Simulation summary

Q: What does HSE06 give for MgAg4Sn in F-43m, cubic (with the lattice vectors of MgCu4Sn) (remark: without LO-TO splitting)?
A: The highest zone-center phonon frequency is 443 cm⁻¹.